Compound, Symmetry, System, Method, Remark, Substitution energy [eV]
CsVMo2O8, P-3, "Nb substituting for Mo, 1 in 6", PBEsol, -, -1.74
tetragonal FeIr₃, "P4/mmm, tetragonal", "Lu_Ir (site 1 of 2), substitution level 1/24", SOGGA, doubtful: it includes the strain energy of another functional's geometry, -0.25
monoclinic Ga₈PAs₆Sb, "Pm, monoclinic", "Bi_As (site 6 of 6), substitution level 1/12", r2SCAN, -, 1.28
triclinic In₂Ga₄P₃As₃, "P1, triclinic", "Cd_In (next to 2 As and 2 P), substitution level 1/4", LDA, doubtful: it includes the strain energy of another functional's geometry, 0.68
rhombohedral ScZn₂BiO₆, "R3, rhombohedral", "In_Zn (site 2 of 2), substitution level 1/8", vdW-DF-cx, doubtful: it includes the strain energy of another functional's geometry, -0.43
stannite copper zinc germanium sulfide, "I4̄2m, tetragonal", "Ga_Ge, substitution level 1/5", r2SCAN+rVV10, -, -0.91
Hg5S2Te3, F222, "I substituting for Te (site 1 of 2), 1 in 9", PET-OMAD-S+D3(BJ) (machine-learned potential), -, -0.75
hexagonal CrSnO₂, "P6₃/mmc, hexagonal", "Bi_Sn, substitution level 1/8", r2SCAN, -, 0.71
monoclinic In₃AlN₂As₂, "Cm, monoclinic", "Sn_In (next to 1 N), substitution level 1/12", PBEsol, -, 0.14
Y5Ge3, P63/mcm, "Hf substituting for Y (8-fold site), 1 in 20", PBEsol, -, 0.60
tetragonal HfNi₄Si₂, "P4₂/mnm, tetragonal", "Ga_Si, substitution level 1/8", r2SCAN, -, 1.06
BaCu2GeSe4, P3121, "Hg substituting for Cu, 1 in 6", r2SCAN, -, 0.95